First-principles data

- MnRhIn2 in Fm-3m, at 3 GPa: GGA-PBE lattice constant a 6.483 Å, density 9.446 g/cm³, mean distance to the nearest neighbour 2.807 Å
- orthorhombic Ho<sub>2</sub>Mn<sub>3</sub>Os in Ama2: GGA-PBE lattice constant a 8.745 Å, lattice constant b 9.151 Å, lattice constant c 5.131 Å
- Hf2Ti2CN3 in R3m: GGA-PBE lattice constant a 3.143 Å, lattice constant c 30.58 Å, density 9.647 g/cm³, mean distance to the nearest neighbour 2.199 Å, shortest distance from C to its first shell of neighbours 2.167 Å, longest distance from C to its first shell of neighbours 2.254 Å
- cubic Co<sub>7</sub>Zn<sub>6</sub>Ge<sub>2</sub> in Fd-3m: GGA-PBE lattice constant a 11.44 Å
- cubic HfAg<sub>5</sub> in F-43m, at p = 10 GPa: GGA-PBE lattice constant a 7.464 Å, density 11.47 g/cm³, mean distance to the nearest neighbour 2.789 Å, mean distance from the Ag site to its first shell of neighbours 2.835 Å
- orthorhombic Ba<sub>2</sub>YFe<sub>4</sub>O<sub>8</sub> in Cmmm: PBE+U lattice constant a 4.039 Å, lattice constant b 27.32 Å, lattice constant c 3.937 Å
- CuPt-ordered In<sub>2</sub>AsSb in R3m, +0.75% equibiaxial strain in (10-10): GGA-PBEsol lattice constant a 4.449 Å, lattice constant c 22.05 Å, density 5.583 g/cm³, mean distance to the nearest neighbour 2.693 Å, shortest distance from Sb to its first shell of neighbours 2.780 Å, longest distance from Sb to its first shell of neighbours 2.837 Å
- CoZnSnO4 in Imma: PBE+U lattice constant a 6.059 Å, lattice constant b 6.314 Å, lattice constant c 8.787 Å